Simulation summary

Compound	Symmetry	Functional	Cell volume per atom [A^3/atom]
Tl3 Yb1	Pm3̄m, #221	r²SCAN	27
Mn1 O6 Pd3	P2/m, #10	r2SCAN+U	11